compound; space group; system; functional; computed band gap [eV]
Y₅P₄Sb; R3̄m; -4.5% biaxial strain in the (10-10) plane, other dimensions held; DFT (PBEsol); 0.0